Simulation summary

one Ru atom filling a single Si vacancy in the top atomic layer of the Si-terminated (10-12) facet of TaSi₂, structural relaxation displaces ruthenium from the site by rev-vdW-DF2 -> h_Ru above the clean-surface top atomic plane 0.09 Å, off-site displacement of Ru 1.10 Å, distance between Ru and the closest Si atom 2.31 Å, distance between Ru and the closest Ta atom 2.52 Å, Bader net atomic charge Q(Ru) -0.92 e, max. host atom displacement 0.26 Å
one Ru atom filling a single Si vacancy in the top atomic layer of the Si-terminated (110) facet of Mo₃Si by rev-vdW-DF2 -> h_Ru above the clean-surface top atomic plane 0.14 Å, off-site displacement of Ru 0.17 Å, distance between Ru and the closest Mo atom 2.59 Å, Bader net atomic charge Q(Ru) -0.59 e, max. host atom displacement 0.09 Å
ferromagnetic Ni(100) with one Ni atom at a depth of 1.7 Å replaced by Ru by rev-vdW-DF2 -> h_Ru above the clean-surface top atomic plane -1.62 Å, off-site displacement of Ru 0.07 Å, distance between Ru and the closest Ni atom 2.45 Å, Bader net atomic charge Q(Ru) -0.02 e, change in the slab's magnetic moment -0.4 μB, max. host atom displacement 0.08 Å
one ruthenium atom incorporated on the scandium sublattice of Al₃Sc at 2.6 Å below the Al/Sc-terminated (111) face by rev-vdW-DF2 -> h_Ru above the clean-surface top atomic plane -2.98 Å, off-site displacement of Ru 0.39 Å, distance between Ru and the closest Al atom 2.55 Å, Bader net atomic charge Q(Ru) -2.29 e, max. host atom displacement 0.22 Å
one Ru atom filling a single Si vacancy in the top atomic layer of the Si-terminated (021) facet of ZrSi₂, axes c < a < b by rev-vdW-DF2 -> h_Ru above the clean-surface top atomic plane 0.02 Å, off-site displacement of Ru 0.03 Å, distance between Ru and the closest Si atom 2.34 Å, distance between Ru and the closest Zr atom 2.73 Å, Bader net atomic charge Q(Ru) -1.04 e, max. host atom displacement 0.07 Å
single Ru-for-Co substitution 3.8 Å under the mixed Co–Si termination of CoSi₂(110) by rev-vdW-DF2 -> h_Ru above the clean-surface top atomic plane -3.80 Å, off-site displacement of Ru 0.01 Å, distance between Ru and the closest Si atom 2.41 Å, Bader net atomic charge Q(Ru) -1.53 e, max. host atom displacement 0.12 Å
Ru in place of one Rh atom 2.2 Å below the Rh(111) surface by rev-vdW-DF2 -> h_Ru above the clean-surface top atomic plane -2.14 Å, off-site displacement of Ru 0.01 Å, distance between Ru and the closest Rh atom 2.63 Å, Bader net atomic charge Q(Ru) 0.27 e, max. host atom displacement 0.02 Å
one Ru solute atom at a top-plane substitutional site of the Mo(321) stepped surface by rev-vdW-DF2 -> h_Ru above the clean-surface top atomic plane -0.08 Å, off-site displacement of Ru 0.09 Å, distance between Ru and the closest Mo atom 2.50 Å, Bader net atomic charge Q(Ru) -0.72 e, max. host atom displacement 0.05 Å
Ru in place of one Co atom 2.1 Å below the Al/Co-terminated CoAl(110) surface by rev-vdW-DF2 -> h_Ru above the clean-surface top atomic plane -2.10 Å, off-site displacement of Ru 0.04 Å, distance between Ru and the closest Al atom 2.49 Å, distance between Ru and the closest Co atom 2.81 Å, Bader net atomic charge Q(Ru) -2.46 e, max. host atom displacement 0.06 Å
one Ru atom filling a single Al vacancy in the top atomic layer of the Al-terminated (100) facet of RuAl by rev-vdW-DF2 (remark: magnetic, but relaxed without spin) -> h_Ru above the clean-surface top atomic plane 0.17 Å, off-site displacement of Ru 0.17 Å, interatomic distance between Ru and the closest other Ru 2.56 Å, distance between Ru and the closest Al atom 2.90 Å, Bader net atomic charge Q(Ru) -0.35 e, max. host atom displacement 0.12 Å